Computed values

PBEsol+DMFT at 600 K with a fixed double counting, paramagnetic gives Ni2SbSc5 in I4/mcm a paramagnet's gap by DMFT of 0.0 eV, a mass enhancement by DMFT of 1.02, an electronic heat capacity coefficient γ by DMFT, per formula unit of 20.2 mJ/(mol K²), a largest instantaneous local moment along one axis by DMFT of 1.02 μB and a paramagnet's largest lasting local moment along one axis by DMFT of 0.04 μB.
DFT-r2SCAN predicts that BaClN3(001) in P21/m has a surface energy of 0.19 J/m2.